Relaxed structures from a DFT study of these cases:
- an N vacancy with added F near the interface of Si2N2O on Si(001)
- an N vacancy near the interface of Si2N2O on Si(001)

They can include metastable forms and reference structures, such as a clean host or a free molecule. Learned potentials proposed many of the starting structures, and made any amorphous part.

A periodic cell (FH8N49O25Si161), relaxed in r2SCAN:
244
Lattice="11.5491 0 0 0 11.5491 0 -0.0578 0.2343 28.0609" pbc="T T T"
O 7.383 7.454 0.106
N 11.329 0.228 0.191
N 3.518 3.318 0.351
Si 9.521 3.915 0.715
Si 6.551 11.496 0.722
Si 1.389 0.329 0.899
Si 5.109 3.686 0.935
Si 5.918 7.594 0.871
Si 1.377 7.738 0.895
Si 9.704 0.095 1
Si 10.489 7.802 0.987
Si 2.087 4.011 1.121
Si 1.908 9.793 2.018
Si 5.832 1.818 2.143
Si 9.635 5.869 2.08
Si 5.968 9.625 2.092
Si 5.599 5.693 2.206
Si 9.534 2.07 2.253
Si 9.763 9.666 2.251
Si 1.681 2.088 2.412
Si 1.926 5.963 2.361
Si 3.9 9.753 3.365
Si 3.809 1.927 3.496
Si 7.658 5.812 3.453
Si 7.642 2.008 3.611
Si 11.479 5.778 3.6
Si 7.789 9.615 3.565
Si 0.103 9.748 3.604
Si 11.367 2.053 3.743
Si 3.827 5.931 3.69
Si 3.821 0.042 4.873
Si 3.828 3.892 4.877
Si 7.677 3.952 4.915
Si 7.682 7.709 4.912
Si 11.535 7.774 4.911
Si 3.859 7.902 4.908
Si 7.698 11.583 4.903
Si 11.511 0.079 5.001
Si 11.47 3.957 5.056
Si 5.748 0.064 6.239
Si 1.92 0.08 6.287
Si 9.575 0.055 6.326
Si 1.921 3.912 6.277
Si 5.738 3.954 6.253
Si 1.919 7.799 6.268
Si 5.76 7.813 6.29
Si 9.604 7.766 6.289
Si 9.539 3.957 6.354
Si 1.908 2.006 7.643
Si 5.743 2.013 7.588
Si 1.926 5.849 7.615
Si 5.722 5.865 7.637
Si 9.566 2.004 7.66
Si 9.576 5.874 7.695
Si 1.887 9.712 7.651
Si 5.748 9.734 7.654
Si 9.567 9.689 7.679
Si 3.834 2.036 8.979
Si 7.629 2.013 8.993
Si 11.514 2.015 8.985
Si -0.004 5.834 8.986
Si 3.809 5.847 9.015
Si 7.634 5.882 9.028
Si 3.816 9.733 9.014
Si 7.641 9.738 9.042
Si 11.517 9.709 9.015
Si -0.018 7.754 10.334
Si 3.803 7.784 10.34
Si 3.82 0.146 10.358
Si 7.633 0.129 10.395
Si 11.513 0.112 10.354
Si 3.8 3.922 10.393
Si 7.631 3.926 10.362
Si 11.518 3.921 10.377
Si 7.61 7.811 10.384
Si 9.588 0.114 11.707
Si 1.893 0.192 11.71
Si 9.562 3.887 11.71
Si 1.896 7.794 11.706
Si 5.676 7.798 11.746
Si 9.588 7.764 11.651
Si 5.706 0.158 11.768
Si 1.873 3.918 11.782
Si 5.723 3.941 11.752
Si 9.493 5.84 12.997
Si 9.592 9.695 12.976
Si 1.878 9.787 12.964
Si 9.627 1.989 13.141
Si 1.895 5.881 13.09
Si 5.707 5.859 13.108
Si 5.618 9.752 13.058
Si 1.871 2.031 13.236
Si 5.741 2.076 13.192
Si 7.621 9.587 14.227
Si 11.416 5.898 14.284
Si -0.011 9.852 14.305
Si 3.669 9.851 14.445
Si 7.722 1.962 14.51
Si 7.634 5.801 14.462
Si 3.813 5.871 14.509
Si 3.825 2.109 14.602
Si 11.476 2.029 14.651
Si 11.374 7.897 15.493
Si 7.595 11.409 15.62
Si 7.533 7.775 15.733
Si 3.7 7.886 15.732
Si -0.025 4.149 15.818
Si 7.828 3.91 15.886
Si 3.725 0.18 15.955
Si 11.394 11.534 15.982
Si 3.827 4.038 16.056
Si 1.664 7.552 16.857
Si 9.506 8.202 16.891
Si 5.748 10.745 16.903
Si 5.583 8.201 17.073
Si 5.92 3.643 17.204
Si 9.32 11.137 17.177
Si 9.741 4.428 17.324
Si 1.798 4.577 17.278
Si 1.711 0.343 17.415
N 1.641 6.199 17.949
F 1.238 8.766 17.883
O 9.274 1.014 18.034
N 9.097 9.587 18.037
N 6.115 2.157 18.226
H 10.045 3.346 18.287
O 5.314 7.242 18.416
Si 9.801 6.598 18.477
O 1.51 3.626 18.559
N 6.329 4.661 18.605
N 2.38 10.797 18.552
Si 6.174 0.467 18.759
N 8.292 7.148 19.122
Si 1.51 2.176 19.276
Si 5.484 5.928 19.382
Si 8.835 1.456 19.521
Si 6.609 3.223 19.494
Si 8.342 8.846 19.494
Si 1.168 6.622 19.626
N 11.075 7.119 19.605
N 3.194 1.855 19.709
Si 1.754 9.681 19.741
N 4.97 11.191 19.718
Si 3.372 11.661 19.725
N 7.508 0.456 19.91
N 4.071 5.054 19.859
H 7.93 6.66 19.937
N 8.197 3.004 20.008
O 6.867 9.353 19.982
O 0.152 9.753 20.018
N 2.176 8.02 20.246
Si 3.979 3.261 20.447
O 10.094 1.169 20.49
O 5.56 2.967 20.729
N 1.354 5.384 20.75
Si 10.932 8.472 20.696
O 6.218 6.41 20.81
Si 5.58 9.983 20.826
N 0.715 2.531 20.877
N 9.308 8.835 20.927
N 2.618 10.665 20.888
Si 3.035 5.401 21.163
N 4.768 8.575 21.46
Si 7.497 0.321 21.632
Si 10.81 2.094 21.62
Si 8.381 3.253 21.721
N 3.009 3.769 21.723
Si 1.295 3.93 21.695
O 9.985 3.512 21.836
Si 3.105 8.122 21.781
H 7.573 4.391 22.147
Si 5.929 7.411 22.094
N 6.055 11.094 22.084
O 0.032 8.224 22.177
N 3.132 6.527 22.422
N 8.732 10.97 22.359
N 8.03 1.754 22.527
Si 8.728 9.284 22.473
Si 2.48 10.732 22.525
N 7.228 8.418 22.71
O 1.077 11.355 22.968
N 2.62 9.143 23.069
N 10.761 1.428 23.231
O 3.648 11.584 23.169
Si 5.222 0.255 23.367
Si 9.151 0.706 23.431
N 5.196 1.971 23.408
H 6.038 2.525 23.354
N 0.819 4.269 23.374
N 5.412 6.378 23.469
H 6.884 8.687 23.634
Si 11.124 8.063 23.733
Si 0.809 1.08 23.923
N 2.191 2.117 23.935
Si 3.799 5.947 23.939
O 7.958 6.033 23.866
N 10.54 6.485 23.896
N 9.761 9.115 23.918
Si 3.875 2.556 24.276
N 3.515 4.281 24.349
Si 11.321 5.081 24.377
Si 1.903 3.678 24.614
Si 6.543 5.958 24.623
Si 2.216 9.282 24.714
Si 9.23 5.935 24.81
N 0.863 8.18 24.883
N 8.559 11.563 24.927
N 9.885 4.338 24.999
H 1.79 10.618 25.018
N 5.595 11.317 24.953
O 6.548 4.465 25.247
Si 9.239 10.026 25.288
H 5.301 10.399 25.267
N 3.212 6.751 25.367
O 0.584 0.728 25.492
N 0.675 5.493 25.831
O 6.465 7.115 25.775
O 3.483 9.252 25.804
Si 1.518 6.935 25.863
N 4.129 2.048 25.954
Si 5.446 0.986 26.133
O 8.112 9.183 26.122
N 6.883 1.967 26.183
O 8.95 6.68 26.229
N 9.8 1.738 26.349
N 1.668 3.245 26.3
O 10.441 10.481 26.298
Si 8.267 0.975 26.386
Si 9.775 3.435 26.441
Si 10.985 0.475 26.566
Si 6.895 3.633 26.619
Si 7.734 7.696 26.608
Si 3.573 7.865 26.657
Si 2.95 2.422 27.129
Si 0.816 4.402 27.229
N 8.393 3.909 27.365
N 2.01 7.584 27.392
O 5.805 4.241 27.606
H 10.025 8.179 27.638
O 5.407 11.731 27.556
N 10.81 3.978 27.688
O 4.733 7.922 27.744
O 2.397 1.017 27.787
N 8.143 0.281 28.023

A periodic cell (FH8N49O25Si161), relaxed in r2SCAN:
244
Lattice="11.5491 0 0 0 11.5491 0 -0.0578 0.2343 28.0609" pbc="T T T"
O 7.399 7.474 0.111
N 11.321 0.226 0.175
N 3.502 3.36 0.365
Si 9.495 3.883 0.702
Si 6.538 11.457 0.657
Si 1.378 0.35 0.897
Si 5.113 3.702 0.907
Si 5.927 7.631 0.862
Si 1.386 7.8 0.887
Si 9.7 0.086 0.993
Si 10.494 7.807 0.979
Si 2.071 4.039 1.144
Si 1.9 9.825 2.039
Si 5.803 1.798 2.082
Si 9.63 5.86 2.052
Si 5.97 9.637 2.101
Si 5.598 5.709 2.171
Si 9.517 2.053 2.25
Si 1.925 6.004 2.349
Si 9.761 9.662 2.251
Si 1.662 2.102 2.414
Si 7.653 5.81 3.429
Si 3.898 9.758 3.371
Si 3.8 1.915 3.475
Si 7.609 1.979 3.578
Si 11.474 5.781 3.581
Si 7.79 9.614 3.569
Si 0.094 9.751 3.614
Si 11.349 2.047 3.743
Si 3.83 5.929 3.67
Si 3.821 0.044 4.876
Si 3.824 3.884 4.855
Si 7.661 3.934 4.881
Si 7.677 7.696 4.902
Si 11.526 7.766 4.907
Si 3.859 7.894 4.9
Si 7.69 11.577 4.905
Si 11.503 0.077 5.008
Si 11.464 3.958 5.042
Si 5.747 0.057 6.248
Si 5.732 3.939 6.235
Si 1.917 0.07 6.288
Si 1.917 3.899 6.262
Si 9.526 3.94 6.33
Si 9.595 7.749 6.287
Si 1.916 7.783 6.26
Si 5.757 7.801 6.282
Si 9.569 11.593 6.327
Si 1.908 1.998 7.64
Si 5.747 2.009 7.593
Si 1.922 5.831 7.607
Si 5.713 5.846 7.619
Si 1.885 9.694 7.647
Si 9.567 1.993 7.652
Si 9.565 5.847 7.686
Si 5.745 9.717 7.652
Si 9.56 9.671 7.677
Si 3.834 2.023 8.978
Si 7.641 1.998 8.997
Si 11.512 1.999 8.983
Si -0.01 5.807 8.979
Si 3.807 5.822 9.005
Si 7.617 5.849 9.015
Si 3.814 9.71 9.013
Si 7.637 9.711 9.043
Si 11.513 9.685 9.012
Si 11.508 0.09 10.349
Si -0.021 7.725 10.331
Si 3.806 7.754 10.334
Si 3.819 0.126 10.351
Si 7.629 0.105 10.391
Si 3.8 3.905 10.398
Si 7.638 3.906 10.371
Si 11.519 3.898 10.383
Si 7.606 7.77 10.371
Si 9.579 7.726 11.644
Si 1.893 0.162 11.702
Si 9.57 3.909 11.728
Si 5.683 7.744 11.739
Si 1.901 7.753 11.698
Si 9.582 11.644 11.703
Si 5.701 0.12 11.769
Si 1.874 3.893 11.791
Si 5.726 3.872 11.756
Si 1.884 9.748 12.945
Si 5.626 9.701 13.042
Si 9.575 9.657 12.95
Si 9.581 1.992 13.113
Si 5.755 5.79 13.086
Si 1.909 5.852 13.108
Si 9.561 5.852 13.065
Si 1.858 1.993 13.234
Si 5.699 2.012 13.231
Si 7.621 9.575 14.229
Si -0.027 9.808 14.25
Si 11.486 5.966 14.4
Si 3.682 9.724 14.423
Si 7.698 1.95 14.526
Si 3.868 5.73 14.462
Si 7.661 5.779 14.477
Si 11.429 2.054 14.582
Si 3.772 1.979 14.673
Si 7.563 11.396 15.638
Si 3.802 7.721 15.653
Si 7.58 7.766 15.729
Si -0.012 7.994 15.662
Si -0.026 4.117 15.827
Si 11.303 11.549 15.807
Si 7.813 3.894 15.92
Si 3.701 11.527 16.005
Si 3.806 3.945 16.072
Si 9.555 8.237 16.872
Si 1.889 7.514 16.976
Si 5.749 10.698 16.957
Si 5.626 8.172 17.059
Si 5.892 3.632 17.241
Si 9.312 11.157 17.162
Si 1.581 11.504 17.223
Si 9.748 4.423 17.33
Si 1.778 4.477 17.31
O 9.296 1.022 18.042
N 1.631 6.095 17.954
N 9.118 9.601 18.028
F 2.199 8.663 18.056
N 6.099 2.162 18.295
H 10.049 3.368 18.323
Si 9.84 6.619 18.434
O 5.347 7.274 18.429
O 1.515 3.495 18.574
N 6.279 4.675 18.626
N 1.013 0.868 18.723
Si 6.171 0.476 18.797
N 8.325 7.144 19.088
Si 1.165 10.775 19.272
Si 5.46 5.969 19.411
Si 8.864 1.494 19.524
Si 6.603 3.264 19.538
N 11.14 7.208 19.523
Si 8.368 8.836 19.468
Si 1.568 2.227 19.562
Si 1.165 6.532 19.638
N 4.957 11.223 19.807
N 7.542 0.471 19.916
N 3.289 2.057 19.937
N 4.038 5.17 19.938
H 7.954 6.645 19.891
O 6.888 9.363 19.934
N 8.199 3.029 20.032
O 0.031 9.867 19.953
Si 3.641 0.479 20.42
N 2.424 7.442 20.385
O 10.12 1.245 20.518
N 2.347 10.907 20.499
Si 4.027 3.532 20.609
Si 10.962 8.515 20.634
O 5.606 3.111 20.826
N 1.178 5.287 20.783
O 6.273 6.429 20.816
Si 5.645 9.94 20.837
N 9.323 8.806 20.911
N 0.795 2.515 21.104
Si 2.868 5.713 21.147
N 4.812 8.572 21.499
Si 7.572 0.313 21.626
Si 10.816 2.136 21.693
Si 8.384 3.262 21.748
Si 1.351 3.978 21.827
N 3.035 4.003 21.845
Si 3.142 8.073 21.783
O 9.983 3.54 21.89
Si 5.968 7.395 22.117
O 0.08 8.3 22.116
N 6.144 11.069 22.093
O 3.69 0.248 22.237
H 7.575 4.383 22.202
Si 2.317 10.776 22.17
N 8.814 10.967 22.343
N 8.047 1.746 22.545
Si 8.774 9.275 22.458
N 3.055 6.585 22.635
N 7.258 8.438 22.706
N 2.664 9.326 22.891
O 1.091 11.418 22.925
Si 5.152 0.322 23.174
N 10.762 1.437 23.291
H 6.05 2.525 23.314
N 5.181 2.011 23.378
Si 9.162 0.697 23.455
N 0.844 4.261 23.502
N 5.432 6.358 23.483
H 6.868 8.797 23.581
Si 11.188 8.075 23.68
Si 0.83 1.102 23.945
O 7.987 6.051 23.87
N 10.593 6.505 23.899
N 9.809 9.108 23.901
N 2.261 2.078 23.975
Si 3.816 5.941 24.015
Si 3.927 2.602 24.334
N 3.55 4.277 24.449
Si 11.368 5.125 24.469
Si 6.57 5.92 24.621
Si 2.286 9.356 24.573
Si 1.946 3.646 24.659
Si 9.265 5.96 24.805
N 0.988 8.205 24.767
N 5.164 11.347 24.774
N 8.503 11.51 24.912
N 9.913 4.367 25.021
H 1.915 10.69 24.957
H 5.006 10.391 25.07
O 6.585 4.402 25.194
Si 9.238 9.992 25.27
O 0.611 0.701 25.5
N 3.258 6.693 25.488
O 3.577 9.208 25.618
O 6.476 7.028 25.819
N 0.631 5.611 25.949
Si 1.56 7 25.882
N 4.149 2.088 26.007
Si 5.385 0.934 26.067
N 6.85 1.891 26.128
O 8.099 9.147 26.08
O 8.978 6.68 26.236
N 9.79 1.711 26.291
N 1.646 3.277 26.327
O 10.434 10.474 26.274
Si 8.257 0.939 26.368
Si 9.773 3.414 26.425
Si 10.983 0.463 26.552
Si 6.878 3.568 26.579
Si 7.74 7.668 26.611
Si 3.609 7.922 26.638
Si 2.944 2.464 27.157
N 8.372 3.839 27.344
Si 0.79 4.44 27.263
N 2.025 7.762 27.371
O 5.465 11.57 27.42
O 5.789 4.2 27.554
H 10.03 8.206 27.632
N 10.794 3.937 27.692
O 4.763 8.054 27.725
O 2.403 1.043 27.795
N 8.145 0.264 28.006

A periodic cell (FH8N49O25Si161), relaxed in r2SCAN:
244
Lattice="11.5491 0 0 0 11.5491 0 -0.0578 0.2343 28.0609" pbc="T T T"
O 7.361 7.479 0.106
N 11.322 0.232 0.176
N 3.501 3.337 0.37
Si 9.489 3.911 0.727
Si 6.537 11.484 0.68
Si 1.379 0.334 0.899
Si 5.103 3.703 0.924
Si 5.896 7.632 0.87
Si 1.362 7.774 0.912
Si 9.697 0.097 0.992
Si 10.476 7.807 0.99
Si 2.075 4.025 1.153
Si 1.897 9.81 2.039
Si 5.815 1.812 2.105
Si 9.621 5.87 2.079
Si 5.962 9.644 2.101
Si 5.587 5.711 2.186
Si 9.523 2.062 2.254
Si 9.755 9.671 2.251
Si 1.669 2.086 2.416
Si 1.922 5.986 2.366
Si 7.645 5.812 3.445
Si 3.896 9.755 3.372
Si 3.807 1.916 3.482
Si 7.622 1.987 3.593
Si 11.473 5.773 3.594
Si 7.786 9.615 3.569
Si 0.092 9.745 3.611
Si 11.357 2.041 3.743
Si 3.826 5.927 3.687
Si 3.825 0.041 4.876
Si 3.831 3.879 4.865
Si 7.67 3.936 4.895
Si 7.681 7.701 4.909
Si 11.533 7.763 4.909
Si 3.863 7.895 4.907
Si 7.696 11.577 4.908
Si 11.511 0.07 5.005
Si 11.474 3.946 5.046
Si 5.75 0.053 6.245
Si 5.74 3.935 6.245
Si 1.923 0.066 6.287
Si 1.926 3.892 6.266
Si 9.541 3.934 6.334
Si 9.606 7.746 6.286
Si 1.922 7.781 6.263
Si 5.763 7.798 6.288
Si 9.58 11.588 6.325
Si 1.919 1.99 7.642
Si 5.754 1.999 7.594
Si 1.937 5.826 7.605
Si 5.73 5.842 7.627
Si 1.895 9.692 7.647
Si 9.583 1.986 7.652
Si 9.588 5.842 7.68
Si 5.754 9.716 7.65
Si 9.577 9.668 7.673
Si 3.843 2.016 8.982
Si 7.654 1.986 8.985
Si 11.528 1.995 8.988
Si 0.009 5.801 8.977
Si 3.82 5.816 9.006
Si 7.648 5.84 9.009
Si 3.824 9.704 9.01
Si 7.653 9.706 9.03
Si 11.528 9.681 9.012
Si 0.004 7.719 10.324
Si 3.821 7.749 10.331
Si 3.833 0.116 10.351
Si 7.656 0.096 10.379
Si -0.006 3.896 10.387
Si 3.812 3.899 10.4
Si 7.658 3.891 10.357
Si 7.642 7.765 10.353
Si -0.02 11.634 10.352
Si 9.609 7.718 11.633
Si 5.73 0.108 11.746
Si 1.911 0.159 11.712
Si 5.75 3.876 11.738
Si 9.585 3.887 11.712
Si 1.917 7.744 11.7
Si 5.72 7.714 11.702
Si 9.602 11.629 11.7
Si 1.893 3.911 11.806
Si 1.915 9.739 12.948
Si 9.556 5.831 13.024
Si 9.637 9.646 12.953
Si 5.69 9.668 12.984
Si 9.613 1.974 13.107
Si 5.752 5.786 13.078
Si 1.923 5.868 13.141
Si 1.883 1.997 13.239
Si 5.736 2.008 13.191
Si 7.668 9.534 14.201
Si 0.025 9.809 14.293
Si 7.668 5.768 14.443
Si 11.464 5.973 14.376
Si 3.767 9.683 14.355
Si 7.721 1.944 14.503
Si 3.879 5.794 14.506
Si 3.824 2.018 14.644
Si 11.458 2.057 14.605
Si 7.662 11.371 15.577
Si 7.587 7.737 15.723
Si 3.815 7.789 15.725
Si 11.484 7.972 15.662
Si 11.509 4.14 15.807
Si 7.797 3.89 15.89
Si 3.883 11.494 15.859
Si 11.383 11.544 15.888
Si 3.795 3.977 16.071
Si 1.81 7.035 16.62
Si 9.535 8.224 16.902
Si 5.875 10.683 16.918
Si 1.854 0.189 17.017
Si 5.659 8.181 17.073
Si 5.876 3.659 17.219
Si 9.349 11.122 17.174
Si 9.715 4.406 17.295
Si 1.755 4.507 17.273
O 9.288 1.005 18.016
N 1.649 6.077 18.094
N 9.087 9.594 18.054
F 2.06 9.58 18.213
N 6.081 2.191 18.274
H 10.042 3.35 18.276
Si 9.761 6.573 18.448
O 5.323 7.274 18.445
O 1.415 3.439 18.501
N 1.922 0.722 18.627
N 6.291 4.692 18.621
Si 6.162 0.501 18.737
N 8.261 7.153 19.099
Si 5.5 5.98 19.428
Si 8.855 1.471 19.497
Si 1.713 2.238 19.501
Si 6.641 3.271 19.505
Si 8.295 8.849 19.477
N 11.018 7.021 19.641
N 4.853 11.217 19.616
Si 3.323 0.367 19.717
Si 1.107 6.513 19.684
Si 1.671 9.46 19.773
N 7.505 0.485 19.886
H 7.918 6.672 19.925
O 6.816 9.392 19.94
O 0.079 9.616 19.932
N 3.371 2.066 20.006
N 8.24 3.027 19.978
N 4.109 5.145 20.026
N 2.121 7.907 20.335
O 10.134 1.192 20.456
N 2.495 10.675 20.626
Si 4.129 3.428 20.693
Si 10.842 8.384 20.698
N 1.332 5.316 20.838
O 6.274 6.476 20.837
Si 5.519 10.015 20.761
O 5.72 3.127 20.855
N 9.236 8.803 20.936
N 0.813 2.492 21.007
Si 2.998 5.477 21.269
N 4.733 8.595 21.444
Si 7.498 0.344 21.601
Si 10.834 2.085 21.624
Si 8.421 3.276 21.695
O 10.033 3.512 21.809
Si 1.349 3.91 21.839
Si 3.088 8.129 21.824
N 3.067 3.886 21.91
N 6.03 11.142 21.998
H 7.676 4.445 22.138
Si 5.917 7.451 22.113
O -0.019 8.225 22.169
Si 2.424 10.803 22.308
N 8.721 10.987 22.342
N 8.036 1.777 22.5
N 3.054 6.591 22.541
Si 8.694 9.302 22.481
O 3.619 0.202 22.73
N 7.177 8.482 22.745
O 1.07 11.435 22.864
N 2.595 9.273 22.988
Si 5.141 0.335 23.231
N 10.745 1.433 23.239
Si 9.132 0.722 23.424
N 5.175 2.047 23.397
H 6.054 2.544 23.448
N 0.811 4.266 23.475
N 5.384 6.39 23.473
H 6.802 8.813 23.635
Si 11.106 8.083 23.737
Si 0.809 1.099 23.912
O 7.947 6.069 23.863
N 10.539 6.505 23.932
N 9.741 9.132 23.914
N 2.202 2.131 23.978
Si 3.779 5.979 24.012
Si 3.878 2.612 24.317
Si 11.32 5.114 24.449
N 3.501 4.321 24.467
Si 6.53 5.966 24.617
Si 2.201 9.367 24.649
Si 1.896 3.681 24.699
Si 9.211 5.953 24.819
N 0.886 8.222 24.839
N 5.404 11.358 24.823
N 8.513 11.567 24.912
N 9.872 4.364 25.024
H 1.79 10.704 24.956
H 5.225 10.409 25.124
O 6.556 4.463 25.223
Si 9.206 10.037 25.284
N 3.209 6.792 25.424
O 0.569 0.722 25.471
O 3.466 9.303 25.735
O 6.437 7.106 25.784
N 0.661 5.552 25.901
Si 1.512 6.996 25.887
N 4.124 2.076 25.983
Si 5.411 0.971 26.084
O 8.075 9.191 26.105
N 6.855 1.953 26.152
O 8.922 6.692 26.238
N 9.786 1.743 26.325
O 10.413 10.494 26.284
Si 8.251 0.981 26.377
N 1.628 3.249 26.357
Si 9.755 3.439 26.451
Si 10.971 0.483 26.554
Si 6.87 3.622 26.603
Si 7.702 7.706 26.609
Si 3.554 7.956 26.659
Si 2.939 2.437 27.161
Si 0.79 4.429 27.278
N 8.363 3.886 27.369
N 1.99 7.695 27.395
O 5.442 11.648 27.467
O 5.771 4.239 27.573
H 10.021 8.186 27.637
N 10.781 3.982 27.704
O 4.722 8.033 27.735
O 2.404 1.014 27.795
N 8.138 0.285 28.009

A periodic cell (FH8N49O25Si161, charge +1, net moment 1 μB), relaxed in r2SCAN:
244
Lattice="11.5491 0 0 0 11.5491 0 -0.0578 0.2343 28.0609" pbc="T T T"
O 7.396 7.46 0.113
N 11.318 0.23 0.182
N 3.5 3.361 0.363
Si 9.495 3.886 0.698
Si 6.538 11.459 0.671
Si 1.378 0.35 0.901
Si 5.11 3.702 0.91
Si 5.927 7.619 0.869
Si 1.38 7.791 0.889
Si 9.698 0.088 1.001
Si 10.489 7.808 0.979
Si 2.066 4.04 1.139
Si 1.899 9.822 2.034
Si 5.803 1.802 2.089
Si 9.628 5.861 2.052
Si 5.97 9.632 2.101
Si 5.598 5.703 2.18
Si 9.516 2.059 2.251
Si 9.759 9.663 2.254
Si 1.661 2.104 2.414
Si 1.921 6.001 2.351
Si 7.655 5.81 3.433
Si 3.897 9.761 3.368
Si 3.799 1.921 3.477
Si 7.61 1.986 3.582
Si 11.471 5.783 3.582
Si 7.789 9.617 3.571
Si 0.094 9.755 3.613
Si 11.349 2.052 3.743
Si 3.827 5.93 3.672
Si 3.82 0.049 4.876
Si 3.822 3.887 4.858
Si 7.662 3.938 4.886
Si 7.677 7.7 4.902
Si 11.526 7.771 4.904
Si 3.856 7.899 4.896
Si 7.69 11.582 4.906
Si 11.501 0.082 5.008
Si 11.463 3.961 5.043
Si 5.746 0.065 6.248
Si 5.731 3.946 6.236
Si 1.916 0.077 6.288
Si 9.566 0.052 6.331
Si 1.916 3.906 6.262
Si 9.526 3.946 6.333
Si 1.915 7.79 6.257
Si 5.754 7.808 6.277
Si 9.596 7.756 6.283
Si 1.906 2.006 7.64
Si 5.746 2.019 7.595
Si 1.921 5.84 7.604
Si 5.71 5.857 7.615
Si 1.883 9.701 7.644
Si 5.744 9.722 7.648
Si 9.562 2.004 7.66
Si 9.567 5.857 7.682
Si 9.56 9.676 7.676
Si 3.832 2.034 8.978
Si 7.635 2.016 9.007
Si 11.511 2.011 8.985
Si -0.009 5.819 8.976
Si 3.805 5.832 9.002
Si 7.618 5.867 9.004
Si 3.813 9.718 9.009
Si 7.636 9.716 9.039
Si 11.513 9.693 9.01
Si 3.818 0.135 10.345
Si 11.507 0.099 10.344
Si -0.019 7.734 10.33
Si 3.807 7.763 10.33
Si 7.625 0.109 10.384
Si 3.796 3.918 10.397
Si 7.628 3.942 10.371
Si 11.519 3.915 10.383
Si 7.607 7.777 10.372
Si 9.582 7.739 11.646
Si 9.577 0.103 11.691
Si 1.892 0.178 11.695
Si 9.566 3.932 11.72
Si 1.903 7.762 11.696
Si 5.681 7.755 11.738
Si 5.699 0.131 11.761
Si 1.872 3.906 11.794
Si 5.715 3.91 11.762
Si 9.575 9.67 12.949
Si 1.896 9.759 12.933
Si 5.627 9.71 13.033
Si 9.565 2.009 13.081
Si 5.728 5.824 13.118
Si 1.913 5.868 13.114
Si 9.546 5.869 13.072
Si 1.86 2.003 13.233
Si 5.715 2.036 13.202
Si 7.618 9.587 14.226
Si -0.012 9.833 14.235
Si 11.495 5.949 14.405
Si 3.686 9.756 14.417
Si 7.701 1.961 14.514
Si 11.403 2.057 14.549
Si 3.831 5.77 14.528
Si 7.647 5.784 14.486
Si 3.804 2.008 14.635
Si 11.443 8.023 15.642
Si 7.58 11.406 15.633
Si 3.764 7.806 15.732
Si 7.543 7.775 15.721
Si 11.511 4.094 15.826
Si 11.29 11.559 15.794
Si 7.806 3.895 15.92
Si 3.761 11.568 15.959
Si 3.807 3.933 16.087
Si 1.764 7.365 16.846
Si 1.647 0.629 16.936
Si 9.495 8.233 16.89
Si 5.77 10.717 16.964
Si 5.626 8.198 17.098
Si 9.315 11.157 17.174
Si 5.896 3.628 17.253
Si 1.77 4.389 17.311
Si 9.74 4.423 17.331
N 1.592 6.051 17.944
O 9.309 1.023 18.046
N 9.109 9.602 18.041
F 1.791 9.715 18.187
N 6.104 2.163 18.309
H 10.047 3.375 18.328
Si 9.829 6.615 18.44
O 5.353 7.277 18.446
O 1.475 3.379 18.559
N 6.296 4.676 18.631
N 1.191 0.684 18.663
Si 6.173 0.478 18.814
N 8.319 7.142 19.099
Si 5.469 5.963 19.416
Si 1.241 10.666 19.369
Si 8.869 1.486 19.529
Si 6.62 3.266 19.546
N 11.136 7.231 19.513
Si 8.367 8.831 19.488
Si 1.608 2.125 19.566
Si 1.148 6.538 19.638
N 4.966 11.208 19.822
N 7.549 0.466 19.922
N 4.038 5.156 19.913
H 7.947 6.643 19.902
O 6.89 9.36 19.941
N 3.318 2.025 19.95
N 8.216 3.023 20.036
O -0.002 9.903 19.999
N 2.408 7.487 20.325
Si 3.675 0.462 20.475
O 10.137 1.218 20.503
Si 4.04 3.519 20.604
N 2.379 10.89 20.575
Si 10.952 8.519 20.656
O 5.619 3.118 20.832
N 1.181 5.274 20.756
O 6.268 6.418 20.824
N 9.314 8.79 20.93
Si 5.657 9.933 20.856
N 0.81 2.46 21.079
Si 2.87 5.684 21.122
N 4.807 8.565 21.486
Si 7.584 0.31 21.634
Si 10.829 2.098 21.691
Si 8.413 3.258 21.752
Si 1.345 3.948 21.803
N 3.028 3.989 21.821
Si 3.135 8.072 21.762
O 10.018 3.517 21.869
Si 5.959 7.39 22.123
O 0.085 8.298 22.125
N 6.155 11.07 22.105
H 7.618 4.389 22.206
Si 2.351 10.767 22.245
O 3.714 0.249 22.279
N 8.823 10.961 22.348
N 8.066 1.743 22.546
Si 8.766 9.27 22.477
N 3.052 6.574 22.59
N 7.241 8.445 22.709
N 2.685 9.298 22.92
O 1.101 11.405 22.953
Si 5.185 0.328 23.204
N 10.772 1.42 23.292
N 5.193 2.019 23.387
H 6.061 2.537 23.36
Si 9.169 0.688 23.467
N 0.835 4.242 23.473
N 5.421 6.359 23.48
H 6.851 8.796 23.587
Si 11.181 8.071 23.692
O 7.975 6.053 23.866
N 10.586 6.497 23.883
N 9.8 9.099 23.913
Si 0.836 1.097 23.964
N 2.263 2.076 23.97
Si 3.803 5.942 23.996
Si 3.927 2.603 24.34
N 3.54 4.279 24.427
Si 11.357 5.11 24.443
Si 6.56 5.92 24.623
Si 2.289 9.337 24.602
Si 1.938 3.647 24.65
Si 9.257 5.956 24.797
N 0.975 8.203 24.779
N 5.181 11.346 24.796
N 8.499 11.506 24.917
N 9.903 4.359 25.004
H 1.927 10.681 24.963
H 5.023 10.389 25.093
O 6.574 4.402 25.192
Si 9.234 9.989 25.283
O 0.616 0.697 25.515
N 3.247 6.703 25.458
O 3.572 9.209 25.656
O 6.471 7.031 25.815
N 0.635 5.587 25.916
Si 1.551 6.986 25.877
N 4.148 2.092 26.009
Si 5.385 0.94 26.086
N 6.849 1.894 26.131
O 8.094 9.146 26.09
O 8.975 6.678 26.228
N 9.789 1.71 26.285
N 1.646 3.271 26.318
O 10.434 10.474 26.277
Si 8.255 0.94 26.375
Si 9.767 3.414 26.419
Si 10.981 0.463 26.562
Si 6.875 3.572 26.581
Si 7.737 7.662 26.614
Si 3.604 7.902 26.646
Si 2.941 2.463 27.159
N 8.37 3.844 27.339
Si 0.789 4.434 27.253
N 2.02 7.726 27.373
O 5.457 11.581 27.439
O 5.787 4.204 27.556
H 10.023 8.207 27.633
N 10.79 3.941 27.681
O 4.757 8.018 27.733
O 2.4 1.043 27.796
N 8.143 0.268 28.011
